Computed values

## strontium copper antimonide SrCu₂Sb₂ (space group P4/nmm, no. 129), (100) slab, t_film = 9.2 Å
r²SCAN results
remark: doubtful: it includes the strain energy of another functional's geometry
surface energy: 0.7 J m⁻²

## CrMoCN (space group P3m1, no. 156), (112̄0) slab, t_film = 7.0 Å
LDA results
remark: doubtful: it includes the strain energy of another functional's geometry
surface energy: 3.0 J m⁻²

## TlAlPAs (space group P3m1, no. 156), (112̄0) slab, t_film = 6.2 Å
optB86b-vdW results
remark: doubtful: it includes the strain energy of another functional's geometry
surface energy: 0.6 J m⁻²

## HgGeNAs (space group P3m1, no. 156), (112̄0) slab, t_film = 5.8 Å
PBE results
surface energy: 0.3 J m⁻²

## Ga₂PAs (space group P3m1, no. 156), (112̄0) slab, t_film = 5.9 Å
PBE results
remark: doubtful: it includes the strain energy of another functional's geometry
surface energy: 0.6 J m⁻²

## In₃PAsSb (space group Cm, no. 8), (010) slab, t_film = 6.5 Å
WC results
remark: doubtful: it includes the strain energy of another functional's geometry
surface energy: 0.6 J m⁻²

## AlB2N3 (space group I-4m2), (100) surface, 6.8 Å film
WC results
remark: doubtful: it includes the strain energy of another functional's geometry
surface energy: 2.6 J m⁻²

## potassium sodium aluminum arsenide K₂NaAlAs₂ (space group Ibam, no. 72), (010) slab, t_film = 7.6 Å
CHGNet 0.3.0 (machine-learned potential) results
surface energy: 0.0 J m⁻²

## SnGeSTe (space group Cm, no. 8), (010) slab, t_film = 6.3 Å
BLYP results
remark: doubtful: it includes the strain energy of another functional's geometry
surface energy: 0.1 J m⁻²

## γ-TiCu, (100) slab, t_film = 7.7 Å
EAM (force field) results
surface energy: 1.7 J m⁻²

## hcp Pb, (101̄0) slab, t_film = 14.9 Å
MEAM (force field) results
surface energy: 0.4 J m⁻²
lab value: Pb (Fm-3m): mean surface energy = 0.56 J/m² (generally measured just below the melting point)

## platinum palladium silicide PtPdSi (space group P6̄2m, no. 189), (101̄0) slab, t_film = 11.1 Å
PET-OMAD-S (machine-learned potential) results
surface energy: 1.8 J m⁻²

## Pd-Ni compound PdNi (space group R3̄m, no. 166), (101̄0) slab, t_film = 4.7 Å
PET-OMat-S (machine-learned potential) results
surface energy: 1.7 J m⁻²

## titanium iridium silicide TiIrSi₂ (space group P2₁/m, no. 11), (001) slab, t_film = 12.0 Å
PET-OMAD-S (machine-learned potential) results
surface energy: 2.2 J m⁻²

## scandium aluminum nitride ScAlN₂ (space group P4/mmm, no. 123), (110) slab, t_film = 4.3 Å
PET-OMAD-S (machine-learned potential) results
surface energy: 1.2 J m⁻²

## MnP-type PdSi (space group Pnma, no. 62), (100) slab, t_film = 8.4 Å
PBE results
surface energy: 1.5 J m⁻²

## InAlSbAs (space group P3m1, no. 156), (112̄0) slab, t_film = 15.3 Å
r²SCAN+D3(BJ)-ATM results
surface energy: 0.6 J m⁻²

## barium silver sulfide BaAg₂S₂ (space group P3̄m1, no. 164), (112̄0) slab, t_film = 4.4 Å
SevenNet-0 (machine-learned potential) results
surface energy: 0.3 J m⁻²

## GeSiCSn (space group P3m1), (11-20) surface, 5.6 Å film
PET-OMat-S (machine-learned potential) results
surface energy: 0.9 J m⁻²

## Rh (space group Fm-3m), (111) surface, 6.5 Å film
PBEsol results
surface energy: 2.4 J m⁻²

## CuPt-ordered InGaSb₂, (112̄0) slab, t_film = 11.4 Å
LAK results
remark: doubtful: it includes the strain energy of another functional's geometry
surface energy: 0.5 J m⁻²

## GaAl3PAs3 (space group Cm), (010) surface, 10.0 Å film
PBEsol+D3(BJ) results
remark: doubtful: it includes the strain energy of another functional's geometry
surface energy: 1.1 J m⁻²

## rutile VO2 (space group P42/mnm), (001) surface, 4.3 Å film
vdW-DF2 results
remark: doubtful: it includes the strain energy of another functional's geometry
surface energy: 1.6 J m⁻²

## Ru-Co-Sn compound Ru₂CoSn (space group Fm3̄m, no. 225), (110) slab, t_film = 6.5 Å
PET-OMat-S (machine-learned potential) results
surface energy: 1.6 J m⁻²

## iron titanium sulfide FeTi₂S₄ (space group C2/m, no. 12), (110) slab, t_film = 9.5 Å
revPBE results
remark: doubtful: it includes the strain energy of another functional's geometry
surface energy: 0.7 J m⁻²

## beta-Sn₃N₄, (0001) slab, t_film = 8.7 Å
PBE+D3 results
remark: doubtful: it includes the strain energy of another functional's geometry
surface energy: 1.7 J m⁻²

## marcasite-type NiSb₂, (010) slab, t_film = 12.7 Å
MACE-MPA-0 (machine-learned potential) results
surface energy: 0.6 J m⁻²

## NiAgAl2 (space group R-3m), (11-20) surface, 7.0 Å film
WC results
surface energy: 1.5 J m⁻²

## Al3PN2 (space group Cmc21), (110) surface, 5.0 Å film
PET-OMAD-S (machine-learned potential) results
surface energy: 1.3 J m⁻²

## titanium vanadium aluminum carbide TiV₃Al₂C₂ (space group P3m1, no. 156), (112̄0) slab, t_film = 4.4 Å
PET-OMat-S (machine-learned potential) results
surface energy: 2.6 J m⁻²

## InGaTe2 (space group R-3m), (11-20) surface, 4.3 Å film
MACE-MPA-0 (machine-learned potential) results
surface energy: 0.1 J m⁻²

## Ir-Rh-Sn compound IrRh₂Sn (space group I4/mmm, no. 139), (100) slab, t_film = 7.9 Å
PBE results
remark: doubtful: it includes the strain energy of another functional's geometry
surface energy: 1.7 J m⁻²